Simulation summary

At the HISS level, a Si dangling bond (backed by two Si and one O) with added F near the interface of Al-doped HfO2/SiO2 on Si(001) (0.5 Å deep in Si, interface 4, bottom Si(001)/SiO2 interface) (remark: one site in one model; the site was built around H, so may be tight; a lower structure may be missing; not checked against measurements) shows a binding energy (positive if bound) relative to a free F atom (charge 0 before and after) of 6.35 eV, a binding energy (positive if bound) relative to a free F atom (Fermi level at the VBM of Si) of 5.96 eV, a binding energy (positive if bound) relative to a free F atom (Fermi level at mid-gap of Si) of 6.35 eV and a binding energy (positive if bound) relative to a free F atom (Fermi level at the CBM of Si) of 6.35 eV. At the r²SCAN+rVV10 on rev-vdW-DF2 geometries level, an ordered monolayer of the alkyne C14H26 (Ge-H* + R-C≡CH → Ge-CH=CHR*, R = dodecyl) on H-terminated Ge(111) (one H per surface Ge atom) (areal density 4.81 nm⁻², 2-molecule supercell) (remark: this kind of calculation missed its lab check; such changes were mostly too negative) shows a change in work function on coating (the step in the vacuum level, with no band bending) of -1.10 eV. At the rev-vdW-DF2 level, Ir(acac)3 adsorbed on Ir(211) precovered with 5.5 CO per nm² (1.82 nm² cell, acac: acetylacetonate) (remark: this method missed its lab check on clean surfaces) shows an adsorption energy (negative if bound) of -2.07 eV and a change in adsorption energy from the clean surface (positive if weaker) of 1.15 eV. At the rev-vdW-DF2 level, the band of the antisymmetric Hf-Cl stretch of Cl bonded to Hf (2 modes per cell) at the reacting site after the step O-H* + HfCl4 → O-HfCl3* + HCl on α-quartz SiO2(0001) with a geminal silanol density of 9.7 nm⁻² (A_cell = 1.4 nm²) (remark: not checked against measurements; the product may have lower forms; less sure, as it couples to atoms that were held) shows an infrared intensity (per cell, field normal to the surface) of 10 km/mol. According to transition-state theory on r²SCAN+rVV10, a single Al adatom on W(110) under 3% of biaxial compression (remark: not checked against measurements) has a rate per path of hopping in the easiest direction (25 °C) of 1200 s⁻¹, a rate per path of hopping in the easiest direction (100 °C) of 110000 s⁻¹, a rate per path of hopping in the easiest direction (250 °C) of 1.8e+07 s⁻¹ and a rate per path of hopping in the easiest direction (400 °C) of 3e+08 s⁻¹. At the DD-PBE0 on HSE06 geometries level, Au on Zr's site in monoclinic ZrO2 (P21/c) (charge -2, spin 1/2, about C1 symmetry, nucleus: Zr with 7 O at 2.00 to 2.28 Å, 3.67 Å from the atom with the most spin) (remark: hardly checked against measurements for such a metal; the isotropic part is numerically unsure by about 3 MHz; the isotropic part lacks core polarization) shows an isotropic ⁹¹Zr hyperfine coupling a of -6.18 MHz. According to r²SCAN, an O atom (bonded to 2 Ga and 1 Zn; 2.64 Å from the defect) at an O vacancy (charge +2; the missing O was bonded to 3 Ga and 1 Zn; nearest metals Ga at 2.4 Å, Ga at 2.4 Å, Ga at 2.5 Å, Zn at 2.7 Å and Zn at 3.0 Å) in Ga-Zn-O in the amorphous phase (Ga:Zn at. ratio 2:1) (remark: such values missed their lab check; a learned potential made the glass; includes a lasting rearrangement of the glass) has a quadrupole coupling C_Q of ¹⁷O of 6.29 MHz and a field-gradient asymmetry η of 0.30. At the HSE06 on r²SCAN geometries level, a Ga atom (bonded to 4 O; 3.73 Å from the defect) at an O vacancy holding one H (charge +1; as H on metal; the missing O was bonded to 1 Ga and 3 Zn; nearest metals Zn at 1.8 Å, Zn at 1.9 Å, Zn at 2.8 Å, Ga at 3.0 Å and Zn at 3.2 Å) in Ga-Zn-O in the amorphous phase (Ga:Zn at. ratio 1:2) (remark: such values missed their lab check; a learned potential made the glass; includes a lasting rearrangement of the glass) shows a quadrupole coupling C_Q of ⁷¹Ga of -12.4 MHz. At the r²SCAN level, Ti incorporated on the Hf sublattice complexed with interstitial N (Ti_Hf–N_i) in monoclinic HfO2 (overall spin moment 1 μB when the defect charge is -2, 0 μB when it is -3, metastable arrangement when it is -2) (remark: one charge is never the lowest (negative U); the same atoms are lower as another defect; the host also self-traps holes; such barriers missed their lab check, and real ones can be far lower) shows a Marcus capture barrier (hole capture at charge -3) of 0.06 eV. At the r²SCAN level, an O atom (bonded to 1 In, 2 Ga and 1 Zn; 3.68 Å from the defect) at an O vacancy holding one H (charge +1; as H on metal; the missing O was bonded to 3 In and 1 Zn; nearest metals In at 2.2 Å, In at 2.5 Å, Zn at 2.5 Å, In at 2.5 Å and In at 3.0 Å) in amorphous In-Ga-Zn oxide (In:Ga:Zn = 1:3:6) (remark: not checked against measurements; a learned potential made the glass; without the cell's charged background, about 0.2 eV higher per unit of positive charge; with the core hole its sign may differ) shows an initial-state O 1s binding-energy shift (relative to its element's mean in the defect-free film) of 0.64 eV and an initial-state O 1s binding-energy shift (relative to the same atom without the defect) of 0.00 eV. At the rev-vdW-DF2 level, Al(N(CH3)2)I2* on D0₂₃-ZrAl3(110) (Al-terminated) (remark: some starts fell apart, so it may be short-lived) shows a zero-point energy change on adsorption of 0.02 eV, a net Bader charge on the adsorbate of -1.13 e, a work function change on adsorption (one adsorbate per 1.47 nm²) of -0.08 eV and a highest harmonic wavenumber of the adsorbate of 3026 cm-1. According to r²SCAN on HSE06 geometries, vanadium (V, which isn't a vacancy) on Ge's site in rutile GeO2 (P42/mnm) (charge 0, spin 1/2, about D2h symmetry, nucleus: O with 3 Ge at 1.88 to 1.91 Å, 3.34 Å from the atom with the most spin, mean of 4 alike) (remark: in a test radical the isotropic part was over 25% off the all-electron value) has an isotropic ¹⁷O hyperfine coupling a of -0.69 MHz and an axial ¹⁷O hyperfine coupling b (A∥ = a + 2b) of -0.24 MHz. According to HSE06 at r²SCAN's lattice, Sc incorporated on the Ga sublattice complexed with a native N interstitial (Sc_Ga–N_i) in wurtzite GaN (charge -1, C1 symmetry, local vibrational mode: the 2nd highest of 5) (remark: the structure may be metastable in r2SCAN) has a harmonic wavenumber of 828 cm-1. According to G0W0@ωB97X-D3(BJ)//ωB97X-D3(BJ), gaseous MgH(NHMe) (name: hydrido(methylamido)magnesium) (remark: not checked against measurements) has a binding energy of occupied level 2 (counted from the highest, with levels of like energy grouped) of 10.3 eV, a binding energy of occupied level 3 (counted from the highest, with levels of like energy grouped) of 11.6 eV, a binding energy of occupied level 4 (counted from the highest, with levels of like energy grouped) of 13.7 eV, a binding energy of occupied level 5 (counted from the highest, with levels of like energy grouped) of 14.3 eV, a binding energy of occupied level 6 (counted from the highest, with levels of like energy grouped) of 15.4 eV and a binding energy of occupied level 7 (counted from the highest, with levels of like energy grouped) of 21.0 eV. According to r²SCAN, Ge segregated at the Σ5 (310)[001] symmetric tilt grain boundary in fcc Rh (solute at its minimum-energy site, area per solute 0.91 nm²) has a shortest Ge-Rh distance from the solute of 2.41 Å, a Bader charge of the Ge solute of 0.40 e and a Voronoi volume of the Ge solute of 13.9 Å³. At the r²SCAN+rVV10 level, the band of the umbrella of CH3 bonded to N (mixed with the antisymmetric deformation of CH3 bonded to N; 9 modes per cell) at the reacting site after the step Hf(NMe2)4 → Hf(NMe2)3* + NMe2* on clean Al(111) surface (A_cell = 1.1 nm²) (remark: such values missed their lab check in r2SCAN+rVV10; the product may have lower forms) shows a harmonic wavenumber (intensity-weighted mean) of 1435 cm-1 and a harmonic wavenumber with D in place of H of 1072 cm-1. According to RPBE on r²SCAN+rVV10 geometries, a short-circuited capacitor of tetragonal P4mm PbZr0.5Ti0.5O3(001) with Ni-terminated NiAl(001) electrodes (17 cation planes thick, ending in PbO, ordered alloy, CsCl-type NiAl strained to fit the film, abrupt single-domain model) (remark: the same calculation in HSE06 missed its lab check) has an electron barrier (interface that the polarization points away from) of 1.32 eV, an electron barrier (interface that the polarization points toward) of 0.62 eV, a hole barrier (interface that the polarization points away from) of 1.17 eV and a hole barrier (interface that the polarization points toward) of 1.88 eV. At the HSE level, Sb incorporated on the N sublattice (Sb_N) in wurtzite AlN (charge +1, spin 1/2, about C3v symmetry, nucleus: Al with 3 N at 1.86 to 1.87 Å and 1 Sb at 2.39 Å, 2.39 Å from the atom with the most spin, mean of 3 alike) (remark: the isotropic part lacks core polarization) shows an isotropic ²⁷Al hyperfine coupling a of -7.30 MHz and an axial ²⁷Al hyperfine coupling b (A∥ = a + 2b) of 1.89 MHz. At the r²SCAN with half a core hole level, an O atom (neighbours Zn at 2.00 Å (which has 4 O), In at 2.19 Å (6 O), In at 2.27 Å (6 O), In at 2.28 Å (6 O)) in amorphous In-Zn oxide (In:Zn = 2:1) (defect-free, quenched sample 6, 1 eV broadening, energy scale calibrated to ZnO's measured peak) (remark: such values missed their lab check; a learned potential made the glass) shows an onset of the O K-edge absorption (where the cross-section reaches 0.25 Mb) of 531.40 eV, a centroid of the O K-edge absorption (over 528 to 548 eV) of 538.26 eV, a peak energy of the O K-edge absorption (1st of 3 peaks) of 533.8 eV, a peak energy of the O K-edge absorption (2nd of 3 peaks) of 537.1 eV and a peak energy of the O K-edge absorption (3rd of 3 peaks) of 546.9 eV. At the r²SCAN with semicore states level, an O atom (bonded to 1 In and 3 Zn at 1.93 to 2.13 Å) in In-Zn-O in the amorphous phase (In:Zn at. ratio 1:5) (sample 5, generated by quenching, no defect introduced) (remark: such values missed their lab check; a learned potential made the glass) shows a quadrupole coupling C_Q of ¹⁷O of -0.78 MHz. At the HSE06-D3(BJ)//r²SCAN+rVV10 level, the etch step (*NH)(*O)Si(OH)2 + H2O(g) → (*NH)Si(OH)3 + *OH (H2O breaking the Si-O back bond, with a neighbouring group of the surface as the proton's relay; once the site has reacted with 1 H2O) on a-Si2N2O with coverages of 1.7 nm⁻² for NH2, 3.4 nm⁻² for OH and 3.4 nm⁻² for NH (Si center with bond distances of 1.62, 1.63 and 1.66 Å to O and 1.71 Å to N before reaction, 1.66 Å bond cleaved, 1.18 nm² simulation cell) (remark: r2SCAN+rVV10 missed its lab check on barriers; its edge-sharing tetrahedra may be unusually reactive; one patch of a glass that a learned potential made; one site of one small amorphous model; the surface is metastable, as it has a lower form) shows an activation barrier (from the adsorbed state) of 2.09 eV, a transition-state energy (relative to the separated reactants) of 1.36 eV and a reverse barrier of 0.91 eV. According to LAK on r²SCAN geometries, an O atom (bonded to 2 In and 2 Zn; 3.47 Å from the defect) at an O vacancy (charge 0; the missing O was bonded to 3 In and 1 Zn; nearest metals In at 1.8 Å, In at 2.0 Å, Zn at 2.5 Å, In at 2.7 Å and In at 3.5 Å) in In-Zn-O in the amorphous phase (In:Zn at. ratio 1:3) (remark: such values missed their lab check; a learned potential made the glass; it may ionize in a larger cell) has a quadrupole coupling C_Q of ¹⁷O of 2.26 MHz. According to ωB97X-D3(BJ), the gas-phase reaction Ru(C2H5)Cp(CO)2 + Si(OH)3(Si(OH)3) → Ru(Si(OH)3)Cp(CO)2 + Si(OH)3(CH2CH3) (second reactant: a molecular model of an oxygen vacancy, which is an Si-Si bond; surface modeled: silica) has a Ru-C distance (reacting bond in the first reactant) of 2.13 Å, a Ru-C Mayer bond order (reacting bond in the first reactant) of 0.91, a Hirshfeld charge on the Ru in the first reactant of 0.33 e, a Si-Si distance (reacting bond in the second reactant) of 2.32 Å, a Si-Si Mayer bond order (reacting bond in the second reactant) of 0.88 and a Hirshfeld charge on the Si at the reaction site in the second reactant of 0.42 e. At the PBEsol ΔSCF on r²SCAN geometries level, Ga incorporated on the Al sublattice complexed with Si incorporated on the Al sublattice (Ga_Al–Si_Al) in corundum (Al2O3) (charge +1, atom: O with 1 Si at 1.75 Å, 2 Al at 1.90 to 2.00 Å and 1 Ga at 2.18 Å, 1.8 Å from the defect) (remark: such values missed their lab check) shows a core-level O 1s binding-energy shift (relative to the perfect crystal) of 0.65 eV.